1. amorphous HfO₂ surface with an OH density of 6.7 nm⁻², reaction O-H* + LaCp3 → O-La(C5H5)2* + CpH (LaCp3 = tris(cyclopentadienyl)lanthanum) at a full inhibitor layer of butanethiol (bound by BuSH + OH* → C4H9S* + H2O; 3.3 per nm²), lateral cell area: 1.19 nm²: r²SCAN+rVV10 (remark: not checked against measurements; one patch of a glass that a learned potential made; the inhibitors move aside, over an unknown barrier) energy of the transition state with respect to the separated reactants 0.69 eV, barrier height measured from the adsorbed state 1.88 eV, inhibitor-induced shift in transition-state energy (inhibited minus uninhibited surface, each at its best site) 1.82 eV, adsorbed-product state energy with respect to the isolated reactants 0.38 eV, reaction energy to the fully separated products, referenced to the separated reactants 0.54 eV